We ran r²SCAN on a pair of substitutional magnesium (replacing copper) and interstitial hydrogen atoms in Cu (No. 225) (separated by 3.09 Å, 3 host atoms adjacent to both, 6 Cu around H, 108-site supercell) and found that its change in total relaxation volume on association of the two defects is 0.3 Å³, its maximum displacement d_max of the host atoms is 0.07 Å, its QTAIM atomic charge q(Mg) is 1.53 e, its closest Mg-Cu contact is 2.57 Å, its distance of the magnesium atom from its nominal lattice position is 0.02 Å and its QTAIM atomic charge q(H) is -0.28 e.